| Formula | Space group | Case | Theory | Mean outward shift of the defect site's first shell of neighbours [Å] | Largest shift of a host atom [Å] |
|---|---|---|---|---|---|
| scandium indium aluminum nitride ScInAlN3 | P3m1 | neutral Al-on-In antisite (Al(In)), supercell size: 24 atoms | GGA-PBEsol | -0.118 | 0.123 |
| copper tin oxide CuSnO2 | Pm | neutral vacant Sn site (Va(Sn)) (site 3 of 3), supercell size: 24 atoms | LDA | 0.129 | 0.316 |
| In4Te2SeS | P3m1 | neutral vacant Te site (Va(Te)) (site 1 of 2), supercell size: 32 atoms | PBE+D3(BJ) | -0.359 | 0.374 |
| In3GaAs4 | P-43m | neutral Ga vacancy, 32-atom cell | GGA-PBE | -0.258 | 0.258 |
| Fe-Pt-Ni compound FePtNi6 | P4/mmm | neutral vacant Ni site (Va(Ni)) (next to 8 Ni and 4 Pt), supercell size: 32 atoms | GGA-PBEsol | -0.022 | 0.072 |
| hafnium aluminum carbide Hf5Al2C3 | R-3m | neutral C-on-Al antisite (C(Al)), supercell size: 30 atoms | GGA-PBE | -0.019 | 0.129 |
| TiNbCN | P-1 | neutral N-on-C antisite (N(C)), supercell size: 32 atoms | r²SCAN | 0.018 | 0.034 |
| RbNiCl3 | P63/mmc | neutral Cl vacancy, 30-atom cell | r²SCAN | 0.056 | 0.152 |